First-principles data

r²SCAN+U gives SrCuMn$_2$O$_5$ in P2$_1$2$_1$2$_1$ a magnetic moment per atom of 0.00 μB/atom.

r²SCAN predicts that La$_3$NiGe$_2$ in Pnma has a magnetic moment per atom of 0.15 μB/atom.

r²SCAN predicts that SmAgUO$_5$ in P2$_1$2$_1$2$_1$ (remark: 4f moments left out) has a magnetic moment per atom of 0.00 μB/atom.

r²SCAN+rVV10 gives SnGeO4 in Pbcn a magnetic moment per atom of 0.00 μB/atom.

r²SCAN gives Mo$_3$Fe$_2$SiC in Fd$\bar{3}$m a magnetic moment per atom of 0.00 μB/atom.

r²SCAN+rVV10 predicts that Bi$_3$GaSe$_6$ in P2$_1$/m has a magnetic moment per atom of 0.00 μB/atom.

r²SCAN gives Ba$_3$CaGeN$_4$ in C2 a magnetic moment per atom of 0.00 μB/atom.

r²SCAN+rVV10 gives HfZrSnO6 in P21/c a magnetic moment per atom of 0.00 μB/atom.

r²SCAN+rVV10 gives BiNb$_2$O$_7$ in P1 a magnetic moment per atom of 0.00 μB/atom.

r²SCAN+rVV10 gives LaCu$_3$O$_2$(CO$_3$) in Pmn2$_1$ a magnetic moment per atom of 0.00 μB/atom.

r²SCAN predicts that Sr$_4$CaSi$_2$ in C2/c has a magnetic moment per atom of 0.00 μB/atom.

r²SCAN+U gives Li6Ni2MnSc2VMo4O16 in P222 (remark: the magnetic order is undecided) a magnetic moment per atom of 0.06 μB/atom.

r²SCAN+rVV10 predicts that AgAsSe$_3$ in I4/mmm has a magnetic moment per atom of 0.00 μB/atom.

r²SCAN+rVV10 predicts that Mg$_4$In$_{14}$Sb$_{17}$ in I$\bar{4}$m2 has a magnetic moment per atom of 0.00 μB/atom.

r²SCAN+U+rVV10 predicts that AuCr$_2$SbO$_4$ in C2/m has a magnetic moment per atom of 0.00 μB/atom.

r²SCAN gives WPt$_3$ in Pm$\bar{3}$m a magnetic moment per atom of 0.47 μB/atom.

r²SCAN gives Sc$_4$BN$_5$ in Cmcm a magnetic moment per atom of 0.00 μB/atom.

r²SCAN predicts that ZrRuO$_4$ in Cmmm has a magnetic moment per atom of 0.00 μB/atom.

r²SCAN gives Ti$_8$C in Fm$\bar{3}$m a magnetic moment per atom of 0.00 μB/atom.

r²SCAN+U predicts that KLaFe12O20 in F23 has a magnetic moment per atom of 0.00 μB/atom.

r²SCAN+rVV10 predicts that MoCoPd3P5 in P21 has a magnetic moment per atom of 0.00 μB/atom.

r²SCAN+rVV10 predicts that BaYAuSe3 in C2/m has a magnetic moment per atom of 0.00 μB/atom.

r²SCAN predicts that CrMn$_4$B$_3$ in I4/mcm has a magnetic moment per atom of 0.91 μB/atom.

r²SCAN+U+rVV10 predicts that ZnNiSb$_2$O$_5$ in P1 has a magnetic moment per atom of 0.00 μB/atom.

r²SCAN predicts that Sr$_2$Y$_2$CP$_2$ in P6$_3$/mmc has a magnetic moment per atom of 0.00 μB/atom.

r²SCAN gives CoNi4GaTe2 in R-3m a magnetic moment per atom of 0.00 μB/atom.

r²SCAN predicts that Ag$_2$BeF$_6$ in P2/c has a magnetic moment per atom of 0.00 μB/atom.

HSE gives Zn$_8$Se$_7$S in P$\bar{4}$2m a magnetic moment per atom of 0.00 μB/atom.

r²SCAN predicts that Mn$_3$O$_2$Te in Ibam has a magnetic moment per atom of 0.00 μB/atom.

r²SCAN predicts that Nb$_3$Ag$_5$ in P2$_1$/m has a magnetic moment per atom of 0.00 μB/atom.

r²SCAN gives Mn$_7$C in C2/m a magnetic moment per atom of 0.39 μB/atom.

r²SCAN+U+rVV10 predicts that TiSnO$_2$ in P2/m has a magnetic moment per atom of 0.01 μB/atom.